PBE predicts that monoclinic hafnium zirconium titanium oxide HfZr₂TiO₈ (Pm, no. 6) (+2.4% shear strain between [010] and [100]) has an elastic strain energy of 0.144 meV/atom and a shear stress τ of 0.714 GPa.

r²SCAN predicts that hexagonal bismuth aluminum oxide BiAlO₃ (P6₃/mmc, no. 194) (on the lattice of YAlO3) has an average nearest-neighbour interatomic distance of 1.899 Å and an average Bi-site bond length (6 nearest neighbors) of 2.279 Å.